Crystal; Symmetry; Case; Theory; Remark; Result
bare GaAs(110); -; etch step CH2F2(g) → CH2F (on 1 As) + F (on 1 Ga) (CH2F2 breaking its C-F bond), 1.35 nm² cell; HSE06-D3(BJ)//r²SCAN+rVV10; its k-points omit Γ, so the gap may be too wide; "theoretical electronic band gap of the thin slab prior to the step, with surface states included 2.03 eV; energy of the highest occupied state of the initial slab, referenced to vacuum -5.70 eV; E_LUMO − E_vac of the slab before reaction -3.67 eV; theoretical gap between the highest occupied and lowest unoccupied levels of the thin slab at the TS, including surface states 2.03 eV; theoretical Eg of the thin slab with adsorbed products, surface states included 2.03 eV"
bilayer of SnSSe (S-Sn-Se from the bottom) on SnSe2 in AbC BaC stacking; -; anion positions in capital letters, lowest plane first, strained to remove the lattice mismatch; optB86b-vdW; "not checked against measurements; sensitive to the choice of valence shells"; "total energy relative to the AbC AcB stacking -5.67 meV per unit cell; van der Waals gap (distance between facing atomic planes) 2.864 Å"
gaseous SbCl2(NHtBu); -; name: (tert-butylamido)dichloroantimony; CCSD(T)//ωB97X-D3(BJ); not checked against measurements; "vertical ionization energy 9.15 eV; EA (adiabatic) 1.44 eV; vertical detachment energy of the anion 2.77 eV"
HfZrO4; Pc, No. 7; Ag_Hf defect, polar orthorhombic phase, Hf and Zr in alternate (001) planes, charge 0, spin 1/2, about C1 symmetry, nucleus: Zr with 7 O at 2.09 to 2.26 Å, 2.09 Å from the atom with the most spin; DFT-HSE06; not checked against measurements; "CQ(⁹¹Zr) -34.1 MHz; electric field gradient asymmetry parameter 0.73"
TiTaN2; I4_1/amd, No. 141; F_i defect, at 1 bar F2, assuming no compound formation; DFT-r2SCAN; "not checked against measurements; the real crystal is probably full of vacancies, unlike this ideal one"; "base-10 logarithm of the solid solubility of fluorine at 100 °C in atoms per matrix atom -19.5; base-10 logarithm of the solid solubility of fluorine at 400 °C in atoms per matrix atom -12.7; base-10 logarithm of the solid solubility of fluorine at 800 °C in atoms per matrix atom -9.4"
OH-terminated α-cristobalite SiO2(101) bearing 4.9 single Si–OH groups per square nanometer; -; adsorbed product of the step O-H* + O-BCl2* → (O)2BCl* + HCl (earlier: BCl3 binds at O-H and loses Cl as HCl), adsorbate coverage of 0.61 per nm²; r²SCAN on r²SCAN+rVV10 geometries; the product may have lower forms; E_vac(with adsorbate) − E_vac(without adsorbate) 0.13 eV
Zn at the (114)[1-10] Σ9 STGB of fcc Rh; -; Rh-site substitution, solute areal density 0.82 nm⁻²; LAK + Landauer transport; "the same calculation in r2SCAN missed its lab check on pure metals' clean boundaries; may not be converged"; "increase in resistance-area product over the clean boundary 0.045 fΩ m²; RA 0.444 fΩ m²; average probability of electron reflection 51.5 %; areal Landauer conductance 1.160 ×10¹⁵ S/m²"
Mo3Si; Pm-3n, No. 223; Ni diffusion by exchange with a vacancy, substitutional on the Mo site, paired with V_Mo; DFT-r2SCAN; "this method missed its lab check; an upper bound"; Ea for diffusion at constant cv 1.72 eV
amorphous-phase Ga2O3; -; "H atom (neighbours Ga at 1.56 Å (which has 3 O); nearest O at 2.79 and 2.82 Å) at an O vacancy holding one H (charge +1; as H on metal; the missing O was bonded to 3 Ga; nearest metals Ga at 1.9 Å, Ga at 2.2 Å, Ga at 2.2 Å, Ga at 3.2 Å and Ga at 3.4 Å)"; DFT-r2SCAN; "such values missed their lab check, which had only other elements; a learned potential made the glass"; "nuclear quadrupole coupling constant C_Q of ²H 0.078 MHz; quadrupolar asymmetry parameter ηQ 0.09"
SiHCl3 adsorbed at 1.3 iPr-amd nm⁻² precoverage on the Si-terminated CoSi2(111) surface; -; 1.49 nm² cell, iPr-amd: N,N'-diisopropylacetamidinate; optB88-vdW//rev-vdW-DF2; "the same calculation in rev-vdW-DF2 missed its lab check on clean surfaces; the clean surface's cell may differ in width"; change in E_ads with respect to the pristine surface (positive = less strongly bound) -0.08 eV
H_i defect in amorphous Ga-Zn oxide, cation ratio Ga:Zn = 1:5; -; 150-atom supercell, sample 4; DD-PBE0 + transition-state theory with r²SCAN prefactors; "a learned potential made the glass; the activation energy is too high, to judge by measurements"; log10 defect diffusivity (cm²/s), 200 °C, EF at conduction band minimum, trapping at q = -1 -15.1
Al7BN8; Cm, No. 8; Pd_B defect, atomically ordered alloy; DFT-r2SCAN; -; "minimum Pd–N interatomic distance in charge state +2 2.02 Å; off-center distance of the Pd dopant, charge state +2 0.25 Å; minimum Pd–N interatomic distance in charge state +1 2.05 Å; off-center distance of the Pd dopant, charge state +1 0.23 Å; minimum Pd–N interatomic distance in charge state -2 2.18 Å; off-center distance of the Pd dopant, charge state -2 0.24 Å"